Simulation summary

compound  case  functional  remark  Zr 3d5/2 core ionization energy (relative to the vacuum level of the surface with no adsorbate, calibrated using one experimental peak) [eV]
hydroxylated m-ZrO2(-111) at a bridging OH coverage of 4.5 nm⁻²  Zr atom (in C4H13N2OZr; bonded to 2 N and O, and to 2 O of the surface) of the adsorbed product of the step O-Zr(NMe2)3* + H2O → O-Zr(NMe2)2(OH)* + HNMe2 (earlier: Zr(NMe2)4 binds at O-H and loses NMe2 as HNMe2), coverage 0.75 × 10¹⁴ cm⁻²  PBEsol ΔSCF on r2SCAN+rVV10 geometries  its lab check passed, but had no case like this; its calibration, in a metal, may not carry over; the product may have lower forms; less sure for a transition metal in a compound  185.29